{"compound": "a-InGaZnO4 at a low density of 5.24 g/cm³", "system": "O atom (neighbours Ga at 1.89 Å (which has 4 O), Ga at 1.96 Å (4 O), Ga at 2.01 Å (4 O); 1.77 Å from the defect) at an O vacancy (charge +2; the missing O was bonded to 2 Ga and 1 Zn; nearest metals Ga at 1.8 Å, Ga at 2.0 Å, Zn at 2.3 Å, Zn at 3.0 Å and Zn at 3.7 Å), 1 eV broadening, energy scale calibrated to ZnO's measured peak", "method": "r2SCAN with half a core hole", "remark": "not checked against measurements; a learned potential made the glass; includes a lasting rearrangement of the glass", "maximum cross section σ_max of the sole O K-edge absorption peak [Mb]": 1.59}